Calculations on KCl₂F in P4/mmm with HSE06 yield a directionally averaged hole effective mass (harmonic mean) of 2.340 m0. Calculations on Al at the Ge position (site 7 of 7) in ordered Ge₀.₈₇₅Si₀.₁₂₅ in Pm (1 in 28) with PBEsol+D3(BJ) yield a calculated HOMO-LUMO gap of 0.000 eV. With HISS, we obtain for Ni at the C position in Si₂CN₄ in Aea2 (12.5% Ni) a calculated widest gap in the density of states around EF of 3.242 eV and a calculated HOMO-LUMO gap of 3.199 eV. With PBEsol, we obtain for a (10-11)-oriented surface of W₇Cr₆ in R-3m (12.4 Å film) a work function Φ of 4.6 eV.